DFT results

- Cs2PtAuO6 (Fm-3m), at 5 GPa: r2SCAN density of electronic states g(E) within roughly 0.2 eV on either side of the Fermi level 1.081 states/eV per atom
- monoclinic AlSc<sub>2</sub>YN<sub>4</sub> (No. 8), +1.5% biaxial strain in the (100) plane, other dimensions held: r2SCAN average nearest-neighbor distance 2.151 Å, d<sub>min</sub>(Al–first shell) 2.011 Å, longest Al bond length in the first coordination shell 2.193 Å
- tetragonal LiInO (No. 123): r2SCAN mass per unit volume 5.753 g/cm³, average nearest-neighbor distance 2.151 Å, a-axis length 2.983 Å, unit-cell edge length c 4.469 Å, average distance from the Li site to its 2 nearest neighbors 2.109 Å
- tetragonal NbHfSr<sub>2</sub>O<sub>6</sub> (No. 87): SevenNet-l3i5 (machine-learned potential) (remark: without LO-TO splitting) highest phonon wavenumber at q = 0 (without LO–TO splitting) 772 cm^-1
- PtO<sub>2</sub> (platinum(IV) oxide), free-standing 2D crystal, +0.8% biaxial strain in its plane: PW91 IP 7.20 eV
- monoclinic RuAl<sub>2</sub>BaO<sub>6</sub> (No. 11): MACE-MPA-0 (machine-learned potential) frequency of the lowest Γ-point optical mode (negative values denote imaginary frequencies) -29.42 cm^-1
- Ca6As2Cl3Br3 (Pmmm): SevenNet-0 (machine-learned potential) volume 28.9 Å^3/atom
- InTaN2F2 (P-4m2): PBE mass per unit volume 8.381 g/cm³, average nearest-neighbor distance 2.098 Å, a-axis length 3.630 Å, unit-cell edge length c 5.439 Å, average distance from the In site to its 4 nearest neighbors 2.131 Å